Calculated properties

Crystal, System, Functional, Remark, Energy barrier to migrate 10 Å from the most stable site [eV]
an extra La atom in amorphous SiO2 with one OH group to six Si, "charge +1, mean over cells", DD-PBE0 on r²SCAN geometries, not checked against measurements; the glass is a bond-switching model; a saddle is unconfirmed; a lower path may be missing, 4.80
an extra Cu atom in organosilicate glass (SiCOH) with two methyl groups to three Si, "charge 0, mean over cells", HSE06 on r²SCAN geometries, not checked against measurements; the glass is a bond-switching model; charge or spin leaves the guest in some cells; a lower path may be missing, 1.06